Simulation summary

Formula  Functional  Remark  d_min(Bi–Te) in charge state -2 [Å]  Bader charge on Bi (q = -2) [e]
Bi_Mo defect in a free-standing 2H-MoTe2 monolayer  hybrid DFT (HSE06)  such sites, shapes and spins missed their lab check  2.95  0.79